DFT results

SbVSe$_{4}$, ultrathin sheet, +0.8% in-plane uniaxial strain perpendicular to the shortest lattice vector by PBEsol → magnetic moment 0.0 μ_B/atom
PbVO$_{3}$ [P4mm, #99] by PBEsol → magnetic moment 0.0 μ_B/atom
BaSrRu2O6 [Imm2], +2.4% biaxial strain in the (001) plane by PBE → magnetic moment 0.4 μ_B/atom
Fe$_{3}$CoNi [Fmm2, #42], -1.2% isotropic strain within the (100) plane by PBEsol → magnetic moment 2.0 μ_B/atom
MoMn [Cmmm, #65], uniaxially strained by +1% along [100] by MS2 → magnetic moment 0.7 μ_B/atom
IrCo [R$\bar{3}$m, #166], uniaxially strained by +0.8% along [11$\bar{2}$0] by AM05 (remark: not the ground state) → magnetic moment 0.7 μ_B/atom
PdNi [R$\bar{3}$m, #166] by PBE → magnetic moment 0.5 μ_B/atom
V$_{6}$GaSn [Pm$\bar{3}$, #200], magnetic moments reversed on every other (111) plane by PBE → magnetic moment 0.0 μ_B/atom